We ran r2SCAN ΔSCF on a Ga atom (neighbours O at 1.81, 1.83, 1.87 and 1.88 Å; nearest metal Zn at 3.01 Å) in amorphous InGaZnO4 (cooled at 3 K/ps) (defect-free, quenched sample 1) (remark: not checked against measurements; a learned potential made the glass) and found that its Ga 2p chemical shift in binding energy, referenced to the average of all Ga sites in the defect-free film is -0.29 eV.